Simulation summary

formula & space group & system & method & remark & result & experimental value \\
\hline
CdPb$_4$S$_2$SeTe$_2$ & #12 & - & DFT-PBEsol & - & hole effective mass (harmonic mean over directions) 0.294 m0; E$_{mix}$ (ref. Pb$_4$CdSe$_3$Te$_2$ and Pb$_4$CdS$_3$Te$_2$, both R-3m) 0.478 meV per atom & - \\
chalcopyrite GeP$_2$Zn & - & Bi$_{Ge}$, 1 of 16 replaced & vdW-DF & doubtful: it includes the strain energy of another functional's geometry & substitution energy 1.78 eV & - \\
Cu$_2$NiPtSc$_2$Sn$_2$ & #115 & - & PET-OMat-S (machine-learned potential) & - & average volume per atom 16.6 A^3/atom & - \\
Al$_4$RhRu$_3$ & #69 & - & DFT (r2SCAN) & - & calculated band gap E$_g$ 0.00 eV & - \\
InLiO$_6$Si$_2$ pyroxene & - & (001) slab, 10.1 Å thick film & hybrid DFT (HSE06) & - & electron affinity χ 3.71 eV & - \\
BaInRh$_2$ & #166 & (10-10) slab, 5.3 Å thick film & DFT-PBEsol & - & electronic DOS in a window of about ±0.2 eV centered on the Fermi energy 0.772 states/eV per atom & - \\
CdCl$_2$FK & #11 & - & DFT (r2SCAN) & - & enthalpy of formation -2.03 eV per atom & - \\
ordered Mn$_2$Ga$_{0.5}$Al$_{0.5}$ & - & (100) film, approximately 8 Å in thickness, {110}-oriented with respect to the parent tetragonal axes & DFT-PBEsol & doubtful & electronic DOS in a window of about ±0.2 eV centered on the Fermi energy 0.742 states/eV per atom; spin polarization around the Fermi energy 5.30 %; highest spin magnetic moment among all atomic sites 1.530 μ_B & - \\
lacunar spinel GaS$_8$Ti$_4$ & - & - & DFT-PBEsol & - & average volume per atom 18.3 A^3/atom & - \\
AgCu$_4$In & #216 & V$_{Ag}^{0}$, 24-atom supercell, elemental reference states & hybrid DFT (HSE06) & doubtful: it includes the strain energy of another functional's geometry & E$_{form}$ 0.90 eV & - \\
BaCu$_2$Sb$_2$Se$_6$ & #2 & - & PET-OMat-S (machine-learned potential) & - & average volume per atom 32.5 A^3/atom & - \\
Bi$_2$CaRh & #129 & - & hybrid DFT (HSE06) & - & calculated band gap E$_g$ 0.00 eV & - \\
hexagonal H$_3$O$_3$Y & - & (0001) slab, 3.5 Å thick film & vdW-DF3-opt1 & doubtful: it includes the strain energy of another functional's geometry & surface energy 0.46 J/m^2 & - \\
Cd$_2$MgTe$_4$Zn & #160 & Sb$_{Te}$ (next to 1 Cd and 3 Zn), 1 of 16 replaced & DFT-PBEsol & doubtful & net spin magnetization integrated over the cell 0.443 μ_B; highest spin magnetic moment among all atomic sites 0.064 μ_B & - \\
Fe$_4$NiPt$_5$ & #123 & - & DFT-PBEsol & - & lowest zone-center optical phonon frequency (negative if imaginary) 47.40 cm-1 & - \\
Mo$_2$O$_8$Zr & #164 & - & DD-r2SCANH & - & calculated band gap E$_g$ 5.85 eV & - \\
Hf3TiS2Se6 & P3m1 & neutral Hf vacancy (site 1 of 3), 48-atom cell & DFT-PBEsol & doubtful: the moment doesn't fit the electron count, so bands are partly filled on this k-mesh & net spin magnetization integrated over the cell 1.75 μ_B; highest spin magnetic moment among all atomic sites 0.309 μ_B & - \\
WRu2Pt & P4/mmm & neutral Pt vacancy, 32-atom cell & DFT (r2SCAN) & - & average displacement of first-nearest-neighbor atoms away from the defect site -0.048 Å; greatest distance moved by any host atom 0.074 Å & - \\
In2GaAl2As5 & C2 & (100) surface, 18.5 Å film & SevenNet-0 (machine-learned potential) & - & surface energy 0.66 J/m^2 & - \\
4Hc-Se$_2$Ta & - & Si$_{Se}$ (site 2 of 4), doped with 12.5% silicon & hybrid DFT (HSE06) & - & electronic DOS in a window of about ±0.4 eV centered on the Fermi energy 0.493 states/eV per atom & - \\
Ag$_3$Pt$_{13}$ & #187 & Ni$_{Pt}$ (next to 2 Ag and 10 Pt), 1 of 26 replaced & hybrid DFT (HSE06) & doubtful & net spin magnetization integrated over the cell 3.06 μ_B & - \\
Al4NP3 & Cm & - & PET-MAD-S 1.6 (machine-learned potential) & - & bulk modulus 99 GPa & - \\
AuCu$_2$Sn$_3$ & #148 & (11-20) slab, 7.3 Å thick film & DFT-PBEsol & - & vacuum work function 4.29 eV & - \\
Ag$_4$In & #166 & (10-11) slab, 7.7 Å thick film & DFT (LDA) & - & vacuum work function 4.43 eV & - \\
AlSb$_4$SnZr$_{10}$ & #97 & - & PET-MAD-S 1.6 (machine-learned potential) & - & Hill shear modulus 52.00 GPa; Hill Young's modulus E$_H$ 133.6 GPa; c$_{11}$ 190.7 GPa; c$_{12}$ 77.40 GPa; c$_{13}$ 59.79 GPa; c$_{33}$ 163.0 GPa & - \\
β′-MoO3 & P21/c & Rh substituting for Mo (site 2 of 2), 1 in 8 & PBEsol+SOC & - & net spin magnetization integrated over the cell 2.981 μ_B; highest spin magnetic moment among all atomic sites 1.073 μ_B; largest absolute orbital contribution to an atom's magnetic moment 0.019 μ_B & - \\
ordered Mg$_{0.5}$Zn$_{0.5}$O & #10 & V$_{O}^{0}$ (next to 1 Mg and 5 Zn), 32-atom supercell, elemental reference states & DFT-PBEsol & - & E$_{form}$ 4.49 eV & - \\
AgRh$_2$Zr$_2$ & #127 & (100) slab, 3.7 Å thick film & SevenNet-l3i5 (machine-learned potential) & - & surface energy 1.55 J/m^2 & - \\
InTe & Fm-3m & Zr substituting for In, 1 in 16 & PET-OMAD-S (machine-learned potential) & - & substitution energy -0.95 eV & - \\
Sb2Se2Te & R-3m & V substituting for Sb, 1 in 14 & rVV10 & - & net spin magnetization integrated over the cell 2 μ_B; highest spin magnetic moment among all atomic sites 1.973 μ_B & - \\
CuAl2-type FeGe$_2$ & - & - & DFT (r2SCAN) & - & cell parameter a 5.925 Å; c 4.911 Å & a = 5.9, c = 4.94 Å (tetragonal) \\
AlC$_2$N$_2$Nb$_3$ & #156 & V$_{C}^{0}$ (site 1 of 2), 32-atom simulation cell & SCAN & - & electronic DOS in a window of about ±0.4 eV centered on the Fermi energy 0.411 states/eV per atom & - \\